First-principles data

GaNiFrF6 (Imma, orthorhombic) by r2SCAN+U => electron effective mass along the b axis 0.50 m_0, effective electron mass in the c direction 0.53 m_0, me*[100] 0.60 m_0
CaCu9Ag2 (R-3m) by DFT-r2SCAN => Ca 3d partial density of states at the Fermi level per eV per Ca atom 0.28, Cu 3d partial density of states at the Fermi level per eV per Cu atom 0.10, Ag 4d partial density of states at the Fermi level per eV per Ag atom 0.037
WMo2O6 (P42/mnm) by r2SCAN+U => W-site Vzz 8.45 ×10²¹ V/m², electric field gradient asymmetry η at the tungsten nucleus 0.56, Mo-site Vzz -2.17 ×10²¹ V/m², electric field gradient asymmetry η at the molybdenum nucleus 0.74, size of the Mo NMR quadrupolar coupling CQ 1.16 MHz, highest nuclear quadrupole resonance frequency of molybdenum 0.319 MHz
PuCrO3 (Pnma, orthorhombic) by r2SCAN+U => DOS effective mass md* of the conduction band 1.7 m_0, conduction band effective density of states Nc at 300 K 5.7e+19 cm^-3, energy of the next same-spin conduction band above the lowest conduction band 0.15 eV, energy of the opposite-spin conduction band minimum above the CBM 0.54 eV, hole effective mass 6.3 m_0, density of states effective mass of holes 4.8 m_0
PtNi (P-6m2, hexagonal) by DFT-r2SCAN => ⟨V_Bader⟩(Ni) 10.6 Å3, ⟨V_Bader⟩(Pt) 16.0 Å3
Au3As2F18 (P21/c, monoclinic) by r2SCAN+rVV10 => E_form -1.73 eV atom⁻¹
Al16Ni3Zr4 (P4/mmm, tetragonal) by DFT-r2SCAN => Zr 4d orbital occupancy per atom 3.4, zirconium 4d band centre (filled states only, Fermi level at zero) -2.76 eV, Ni 3d orbital occupancy per atom 9.0, nickel 3d band centre (filled states only, Fermi level at zero) -3.06 eV, Al 3p orbital occupancy per atom 2.2, aluminum 3p band centre (filled states only, Fermi level at zero) -4.10 eV
InZnHf4C2 (P-6m2, hexagonal) by DFT-r2SCAN => plasma energy 4.20 eV, RMS Fermi velocity 5.44 ×10⁵ m/s, resistivity–mean free path product (ρλ) 16.3 ×10⁻¹⁶ Ω m², lowest Drude plasma frequency 1.60 eV, maximum plasma frequency 5.02 eV, product of resistivity and electron mean free path along the most favourable axis 11.6 ×10⁻¹⁶ Ω m²